Computed values

When C24H10Cr2F4O10P2 (P-1) is calculated with r2SCAN+rVV10, the E_f is -0.47 eV atom⁻¹.
We ran r²SCAN on HfGe (Pnma) and found that its average QTAIM atomic volume of Hf is 15.1 Å^3 and its average QTAIM atomic volume of Ge is 21.2 Å^3.
When ZrAu3 (Pmmn) is calculated with r²SCAN, the average QTAIM atomic volume of Zr is 13.0 Å^3 and the average QTAIM atomic volume of Au is 20.0 Å^3.
When In3Te2Se (I4/mmm) is calculated with r2SCAN+rVV10, the wavelength of the reflectance dip is 700 nm and the reflectance at the dip minimum is 9 %.
We ran r²SCAN on Fr4OsO6 (R-3c) and found that its 5d-projected electron count per Os site in the occupied bands is 4.7, its osmium 5d band centre (filled states only, valence band top at zero) is -4.95 eV, its 2p-projected electron count per O site in the occupied bands is 4.9 and its oxygen 2p band centre (filled states only, valence band top at zero) is -1.67 eV.
We ran r2SCAN+U on monoclinic BaMn(PO4)2 (#12) and found that its average volume per atom is 13.1 Å3/atom.
When cubic ScZrPtCu (#216) is calculated with r²SCAN, the minimum scandium–copper bond distance d_min is 2.84 Å, the minimum scandium–platinum bond distance d_min is 2.84 Å and the minimum zirconium–platinum bond distance d_min is 2.84 Å.
We ran r²SCAN on tetragonal CsRb2PdF5 (#127) and found that its mean net atomic charge of Cs from Bader analysis is 0.91 e, its mean net atomic charge of Rb from Bader analysis is 0.90 e, its mean net atomic charge of Pd from Bader analysis is 1.04 e and its mean net atomic charge of F from Bader analysis is -0.75 e.
When B2 TaRu (#221) is calculated with r²SCAN, the ⟨μ_spin(Ru)⟩ including induced moments is 0.53 μB.
We ran r2SCAN+rVV10 on K2Tb2ZrS6 (C2/m) and found that its density of states effective mass for electrons is 1.1 mₑ, its effective density of states at the conduction band edge at 300 K is 3e+19 per cm³, its CB1–CB2 separation is 0.33 eV, its m_h is 0.84 mₑ, its hole DOS effective mass is 1.7 mₑ and its 300 K effective density of valence-band states N_V is 5.7e+19 per cm³.
We ran r2SCAN+rVV10 on cubic TlAg3TiSe4 (#215) and found that its minimum titanium–selenium bond distance d_min is 2.42 Å, its minimum silver–selenium bond distance d_min is 2.65 Å and its minimum thallium–selenium bond distance d_min is 3.05 Å.
When CsBa2Nb3O10 (P4/mmm) is calculated with r²SCAN, the B/G is 1.87, the longitudinal speed of sound is 5.37 km/s, the speed of sound (transverse waves) is 3.00 km/s, the average sound velocity is 3.34 km/s, the T_D is 398 K and the glass limit of κ_lat is 1.0 W/m-K.
When monoclinic Ca3Au3Si (#12) is calculated with r²SCAN, the Fermi-level DOS including spin-orbit effects is 0.46 per eV per atom.
We ran r2SCAN+rVV10 on tetragonal La4AsTe7 (#115) and found that its G-modulus is 31.8 GPa, its Young's modulus E is 81.2 GPa, its Poisson's ratio is 0.28, its theoretical density is 6.83 g/cm³, its bulk modulus is 60.8 GPa and its elastic anisotropy (universal index) is 0.24.
We ran r2SCAN+rVV10 on trigonal RbMgPuBr6 (#163) and found that its average volume per atom is 36.2 Å3/atom.
When tetragonal Ni6IrCu (#123) is calculated with r²SCAN, the average volume per atom is 11.2 Å3/atom.
We ran r²SCAN on tetragonal LaYIn2 (#123) and found that its CIELAB lightness is 83, its redness (a*) is -1, its CIELAB b* is 0.00 and its colour coordinate C* (CIELAB) is 1.
When Co2TiGa (P4/mmm) is calculated with r²SCAN, the ε″ (interband, 3 eV) is 26 and the ε″ (interband, 5 eV) is 9.6.
When hexagonal Na3Ba2B6O12F (#176) is calculated with r²SCAN, the G-modulus is 19.1 GPa, the Young's modulus E is 51.4 GPa, the Poisson's ratio is 0.35, the theoretical density is 3.48 g/cm³, the bulk modulus is 54.9 GPa and the elastic anisotropy (universal index) is 3.2.
We ran r²SCAN on orthorhombic Ca2AgAu2 (#71) and found that its C44 is 19.5 GPa, its C55 is 24.9 GPa and its C66 is 36.0 GPa.
We ran r²SCAN on monoclinic La4Rh2Au5 (#10) and found that its 5d-projected electron count per Au site in the occupied bands is 9.6 and its occupied Au 5d band center relative to the Fermi level is -4.75 eV.
When orthorhombic Mg2Ag2Al (#71) is calculated with r²SCAN, the 4d-projected electron count per Ag site in the occupied bands is 9.8, the occupied Ag 4d band center relative to the Fermi level is -5.66 eV, the 3p-projected electron count per Al site in the occupied bands is 3.2 and the occupied Al 3p band center relative to the Fermi level is -2.86 eV.
We ran r²SCAN on monoclinic IrPt3Ge4 (#6) and found that its unscreened Drude plasma energy is 3.50 eV, its minimum unscreened ħω_p over polarizations is 2.93 eV, its first (lowest) plasmon energy is 19.28 eV, its solar absorptance of an opaque sample is 50 %, its luminous transmittance of a 10 nm thick film is 22 % and its hyperbolic spectral bandwidth Δ(ħω) is 0.00 eV.
We ran r²SCAN on monoclinic Ti4Ni3Pd2 (#12) and found that its 3d-projected electron count per Ti site in the occupied bands is 2.9, its occupied Ti 3d band center relative to the Fermi level is -2.04 eV, its 3d-projected electron count per Ni site in the occupied bands is 8.8, its occupied Ni 3d band center relative to the Fermi level is -2.09 eV, its 4d-projected electron count per Pd site in the occupied bands is 9.2 and its occupied Pd 4d band center relative to the Fermi level is -4.17 eV.
We ran r²SCAN on Mg3Cu4Al7 (C2/m) and found that its 3d-projected electron count per Cu site in the occupied bands is 9.7, its occupied Cu 3d band center relative to the Fermi level is -3.97 eV, its 3p-projected electron count per Al site in the occupied bands is 2.6 and its occupied Al 3p band center relative to the Fermi level is -3.70 eV.
We ran r²SCAN on tetragonal LaRh2In (#123) and found that its minimum lanthanum–rhodium bond distance d_min is 2.94 Å and its minimum rhodium–indium bond distance d_min is 2.94 Å.
When Sr4Zn (I4/mmm) is calculated with r²SCAN (remark: metallic, and in good metals electrons carry most of the heat), the B/G is 1.65, the longitudinal speed of sound is 3.05 km/s, the speed of sound (transverse waves) is 1.76 km/s, the average sound velocity is 1.96 km/s, the T_D is 164 K and the glass limit of κ_lat is 0.29 W/m-K.
We ran r²SCAN on monoclinic Ca2La3N4 (#12) and found that its C46 is -1.0 GPa.
When triclinic V6GaAl2 (#2) is calculated with r²SCAN, the minimum V–V interatomic distance is 2.50 Å, the minimum vanadium–gallium bond distance d_min is 2.59 Å and the minimum vanadium–aluminum bond distance d_min is 2.60 Å.
When hexagonal Cs3V2Cl9 (#194) is calculated with r2SCAN+U+rVV10 shifted to the HSE06 gap, the RI (long-wavelength limit) is 1.78, the high-frequency dielectric constant is 3.16, the 589 nm refractive index is 1.82, the birefringence Δn at long wavelengths is 0.003, the birefringence at 589 nm is 0.003 and the Abbe number is 23.
We ran r2SCAN+rVV10 on orthorhombic LaSe3 (#63) and found that its 5d-projected electron count per La site in the occupied bands is 2.0, its 4f-projected electron count per La site in the occupied bands is 0.2, its occupied La 4f band center relative to the Fermi level is -1.52 eV, its 4p-projected electron count per Se site in the occupied bands is 4.3 and its occupied Se 4p band center relative to the Fermi level is -2.44 eV.
We ran r2SCAN+rVV10 on triclinic C20H10F8O4 (#2) and found that its mean net atomic charge of C from Bader analysis is 0.45 e, its mean net atomic charge of H from Bader analysis is 0.12 e, its mean net atomic charge of O from Bader analysis is -1.18 e and its mean net atomic charge of F from Bader analysis is -0.68 e.